L12 Fe3Ga (Pm-3m), Ni substituting for Ga, 1 in 8 by PBEsol+DMFT => maximum dynamically screened moment of a d shell in the paramagnetic state 1.643 μ_B, largest instantaneous d-electron local moment 2.252 μ_B
CaNi4Sb2 (I4/mcm) by PBEsol+DMFT => maximum dynamically screened moment of a d shell in the paramagnetic state 0.077 μ_B, largest instantaneous d-electron local moment 0.940 μ_B, ratio of the quasiparticle effective mass to the band mass 1.353
MnI$_{4}$ (P$\bar{1}$) by PBEsol+DMFT => maximum dynamically screened moment of a d shell in the paramagnetic state 3.733 μ_B, largest instantaneous d-electron local moment 3.907 μ_B
(11$\bar{2}$0)-oriented NiMnF$_{6}$ surface (R$\bar{3}$), 4.9 Å film by PBEsol+DMFT => maximum dynamically screened moment of a d shell in the paramagnetic state 2.968 μ_B, largest instantaneous d-electron local moment 3.066 μ_B
CoIrNiW (Ama2) by PBEsol+DMFT => maximum dynamically screened moment of a d shell in the paramagnetic state 0.339 μ_B, largest instantaneous d-electron local moment 1.475 μ_B, ratio of the quasiparticle effective mass to the band mass 1.398
(100)-oriented NbTaTi surface (I4mm), 4.9 Å film by PBEsol+DMFT => maximum dynamically screened moment of a d shell in the paramagnetic state 0.204 μ_B, largest instantaneous d-electron local moment 1.807 μ_B, ratio of the quasiparticle effective mass to the band mass 1.134
V$_{3}$Ag$_{2}$S$_{6}$Se (P$\bar{6}$2m) by PBEsol+DMFT => maximum dynamically screened moment of a d shell in the paramagnetic state 0.349 μ_B, largest instantaneous d-electron local moment 1.830 μ_B, ratio of the quasiparticle effective mass to the band mass 1.369
Ru$_{2}$Ca$_{2}$O$_{7}$ (I4$_{1}$/amd), Cl$_\text{O}$ (next to 4 Ca), 1 in 28 by PBEsol+DMFT => maximum dynamically screened moment of a d shell in the paramagnetic state 1.235 μ_B, largest instantaneous d-electron local moment 2.040 μ_B
W$_{2}$TiZr$_{3}$Si$_{4}$ (Amm2) by PBEsol+DMFT => maximum dynamically screened moment of a d shell in the paramagnetic state 0.055 μ_B, largest instantaneous d-electron local moment 1.602 μ_B, ratio of the quasiparticle effective mass to the band mass 1.027
AsNbO$_{4}$ (P$\bar{1}$), Nb$_\text{As}^{0}$, 36-atom cell by PBEsol+DMFT => maximum dynamically screened moment of a d shell in the paramagnetic state 1.136 μ_B, largest instantaneous d-electron local moment 1.728 μ_B
Pd$_{7}$Fe$_{5}$ (C2/m) by PBEsol+DMFT => maximum dynamically screened moment of a d shell in the paramagnetic state 2.920 μ_B, largest instantaneous d-electron local moment 3.024 μ_B
YRhPO (P4/nmm), (100) surface, 7.8 Å film by PBEsol+DMFT => maximum dynamically screened moment of a d shell in the paramagnetic state 0.045 μ_B, largest instantaneous d-electron local moment 1.201 μ_B, ratio of the quasiparticle effective mass to the band mass 1.067
(11$\bar{2}$0)-oriented AuMn$_{2}$C surface (R$\bar{3}$m), 8.6 Å film by PBEsol+DMFT => maximum dynamically screened moment of a d shell in the paramagnetic state 3.142 μ_B, largest instantaneous d-electron local moment 3.388 μ_B
Al$_{4}$CoRh$_{2}$Ir (R$\bar{3}$m) by PBEsol+DMFT => maximum dynamically screened moment of a d shell in the paramagnetic state 0.267 μ_B, largest instantaneous d-electron local moment 1.368 μ_B, ratio of the quasiparticle effective mass to the band mass 1.286
(010)-oriented double perovskite NiMnSc$_{2}$O$_{6}$ surface, 10.7 Å film by PBEsol+DMFT (remark: not the ground state) => maximum dynamically screened moment of a d shell in the paramagnetic state 2.930 μ_B, largest instantaneous d-electron local moment 3.122 μ_B
FeSr$_{3}$N$_{3}$ (P6$_{3}$/m), V$_\text{Fe}^{0}$, 28-atom cell by PBEsol+DMFT => maximum dynamically screened moment of a d shell in the paramagnetic state 1.995 μ_B, largest instantaneous d-electron local moment 2.419 μ_B